Calculated properties

Calculations on a F–Ti defect pair (F<sub>O</sub>–Ti<sub>Hf</sub>) in ferroelectric orthorhombic HfO<sub>2</sub> (charge 0, spin 1/2, on the O site with 3 Hf at a mean 2.10 Å, about C1 symmetry, nucleus: Ti with 6 O at 2.04 to 2.39 Å and 1 F at 2.15 Å, part of the defect and with the most spin) with r²SCAN on HSE06 geometries (remark: not checked against measurements; the electron may be partly the host's own) yield a ⁴⁷Ti quadrupolar coupling constant of 47.3 MHz.